Simulation summary

Within a hydrogen-like model (on r2SCAN's band mass), interstitial Li in Cu2HgSiTeS3 (Cm) (remark: a hydrogen-like estimate) is found to have a donor level below the CBM of 0.01 eV and a trap depth of the deepest defect level, relative to the nearest band edge of 0.01 eV.
Sc on Ta's site in monoclinic LaTaO4 (P21/c) was studied in r2SCAN, against HSE06's band edges, where its donor level below the CBM equals 3.84 eV, its acceptor ionization energy equals 1.21 eV and its trap depth of the deepest defect level, relative to the nearest band edge equals 1.21 eV.
Within r2SCAN, against HSE06's band edges, the C_N defect in GaZn₂PN₄ (I4̄, #82) is found to have a donor level below the CBM of 3.20 eV, an acceptor ionization energy of 1.56 eV, a trap depth of the deepest defect level, relative to the nearest band edge of 1.56 eV, a defect emission peak energy of 1.76 eV and a defect capture barrier Eb (classical) of 1.36 eV.
The Clᵢ defect in Sc₄Ba₃O₉ (R3̄m, #166) was studied in r2SCAN, against HSE06's band edges, where its donor level below the CBM equals 3.91 eV, its acceptor ionization energy equals 1.81 eV and its trap depth of the deepest defect level, relative to the nearest band edge equals 1.81 eV.
Interstitial Zn in MgO (Fm-3m) was studied in r2SCAN, against HSE06's band edges, where its donor level below the CBM equals 0.92 eV and its trap depth of the deepest defect level, relative to the nearest band edge equals 1.20 eV.
Within a hydrogen-like model (on r2SCAN+rVV10's band mass), interstitial Na in In3AlAs4 (P-43m) (remark: a hydrogen-like estimate) is found to have a donor level below the CBM of 0.01 eV and a trap depth of the deepest defect level, relative to the nearest band edge of 0.01 eV.
Interstitial Zn in Si2ON2 (Cmc21) was studied in r2SCAN, against HSE06's band edges, where its donor level below the CBM equals 3.13 eV, its acceptor ionization energy equals 5.86 eV and its trap depth of the deepest defect level, relative to the nearest band edge equals 3.13 eV.
The Asᵢ defect in cubic zirconium tungstate (P2₁3, #198) was studied in r2SCAN, against HSE06's band edges, where its donor level below the CBM equals 1.86 eV, its acceptor ionization energy equals 4.35 eV and its trap depth of the deepest defect level, relative to the nearest band edge equals 2.02 eV.
Within r2SCAN, against HSE06's band edges, interstitial Na in CaSi2B2O8 (Pnma) is found to have a donor level below the CBM of 1.47 eV, an acceptor ionization energy of 6.20 eV and a trap depth of the deepest defect level, relative to the nearest band edge of 1.47 eV.
Within r2SCAN, against HSE06's band edges, the Zn_As defect in MgAs₂ (I4₁22, #98) is found to have a donor level below the CBM of 0.28 eV, an acceptor ionization energy of 1.45 eV, a trap depth of the deepest defect level, relative to the nearest band edge of 0.28 eV, a defect emission peak energy of 0.69 eV and a defect capture barrier Eb (classical) of 0.23 eV.
Within a hydrogen-like model (on r2SCAN's band mass), the Gaᵢ defect in cubic perovskite strontium titanate (remark: a hydrogen-like estimate) is found to have a donor level below the CBM of 0.00 eV and a trap depth of the deepest defect level, relative to the nearest band edge of 0.01 eV.